When a Ga atom (bonded to 4 O and 1 H; to 5 O without the defect; 1.71 Å from the defect) at interstitial H (charge -1; as H on metal; nearest metals Ga at 1.7 Å, Ga at 1.7 Å, Ga at 2.8 Å, Ga at 3.1 Å and Zn at 3.3 Å) in amorphous In-Ga-Zn-O (In:Ga:Zn = 2:1:1) is calculated with r2SCAN (remark: such values missed their lab check; a learned potential made the glass; usually not the lowest form at this charge), the ⁷¹Ga NMR quadrupolar coupling parameter C_Q is 12.1 MHz and the asymmetry parameter η of the electric field gradient tensor is 0.63.

When a Ga atom (bonded to 4 O; 2.69 Å from the defect) at an O vacancy (charge +2; the missing O was bonded to 1 In, 1 Ga and 1 Zn; nearest metals Zn at 2.3 Å, Ga at 2.7 Å, In at 3.0 Å, In at 3.1 Å and Ga at 3.4 Å) in amorphous In-Ga-Zn-O (In:Ga:Zn = 2:1:2) is calculated with LAK on r2SCAN geometries (remark: such values missed their lab check; a learned potential made the glass; the sign means little, as η is near 1), the ⁷¹Ga NMR quadrupolar coupling parameter C_Q is -28.0 MHz.

We ran r2SCAN on a Ga atom (bonded to 4 O; 2.21 Å from the defect) at interstitial H (charge -1; as H on metal; nearest metals Ga at 1.7 Å, Ga at 2.2 Å, In at 2.3 Å, In at 2.9 Å and Ga at 3.1 Å) in a-In-Ga-O (cation ratio In:Ga = 1:1) (remark: such values missed their lab check; a learned potential made the glass; usually not the lowest form at this charge; includes a lasting rearrangement of the glass) and found that its ⁷¹Ga NMR quadrupolar coupling parameter C_Q is 24.6 MHz and its asymmetry parameter η of the electric field gradient tensor is 0.48.

When a Ga atom (bonded to 5 O at 1.82 to 2.23 Å) in a-Ga₂O₃ (quenched sample no. 1, free of defects) is calculated with HSE06 on r2SCAN geometries (remark: such values missed their lab check; a learned potential made the glass; the sign means little, as η is near 1), the ⁷¹Ga NMR quadrupolar coupling parameter C_Q is -11.7 MHz.